First-principles data

hexagonal LaNiSb (No. 187) / r2SCAN / mean Bader atomic volume of lanthanum 22.9 Å³ / mean Bader atomic volume of nickel 19.1 Å³ / mean Bader atomic volume of antimony 29.7 Å³
monoclinic SrPd4As6 (No. 15) / r2SCAN / mean Bader atomic volume of strontium 18.9 Å³ / mean Bader atomic volume of palladium 19.8 Å³ / mean Bader atomic volume of arsenic 19.9 Å³
rhombohedral RbIn2AcCl6 (No. 146) / r2SCAN+rVV10 / mean Bader atomic volume of rubidium 28.1 Å³ / mean Bader atomic volume of indium 33.4 Å³ / mean Bader atomic volume of actinium 25.9 Å³ / mean Bader atomic volume of chlorine 34.6 Å³
Pd4Ag2Au5 (P-1) / r2SCAN / mean Bader atomic volume of palladium 15.6 Å³ / mean Bader atomic volume of silver 15.1 Å³ / mean Bader atomic volume of gold 17.7 Å³
monoclinic K4LiReO6 (No. 12) / r2SCAN / mean Bader atomic volume of potassium 17.8 Å³ / mean Bader atomic volume of lithium 4.1 Å³ / mean Bader atomic volume of rhenium 8.8 Å³ / mean Bader atomic volume of oxygen 16.1 Å³
SrSnVF6 (P-31c) / r2SCAN+U / mean Bader atomic volume of strontium 17.7 Å³ / mean Bader atomic volume of tin 20.6 Å³ / mean Bader atomic volume of vanadium 10.7 Å³ / mean Bader atomic volume of fluorine 15.8 Å³
Ba4AsS2 (Cmcm) / r2SCAN+rVV10 / mean Bader atomic volume of barium 31.8 Å³ / mean Bader atomic volume of arsenic 50.0 Å³ / mean Bader atomic volume of sulfur 37.0 Å³
Cs2RbP2 (C2/c) / r2SCAN+rVV10 / mean Bader atomic volume of cesium 39.4 Å³ / mean Bader atomic volume of rubidium 30.6 Å³ / mean Bader atomic volume of phosphorus 37.9 Å³
Ca3La3(BO3)5 (P63mc) / r2SCAN / mean Bader atomic volume of calcium 11.0 Å³ / mean Bader atomic volume of lanthanum 17.5 Å³ / mean Bader atomic volume of boron 1.6 Å³ / mean Bader atomic volume of oxygen 14.2 Å³
monoclinic RbCuVCl6 (No. 5) / r2SCAN+U+rVV10 / mean Bader atomic volume of rubidium 28.5 Å³ / mean Bader atomic volume of copper 10.8 Å³ / mean Bader atomic volume of vanadium 9.4 Å³ / mean Bader atomic volume of chlorine 30.1 Å³
Na2Ni(SeO4)2·2H2O (P-1) / r2SCAN+U / mean Bader atomic volume of sodium 8.6 Å³ / mean Bader atomic volume of nickel 8.9 Å³ / mean Bader atomic volume of hydrogen 1.5 Å³ / mean Bader atomic volume of selenium 8.2 Å³ / mean Bader atomic volume of oxygen 15.3 Å³
tetragonal CeOsGe3 (No. 107) / r2SCAN / mean Bader atomic volume of cerium 20.9 Å³ / mean Bader atomic volume of osmium 22.5 Å³ / mean Bader atomic volume of germanium 18.4 Å³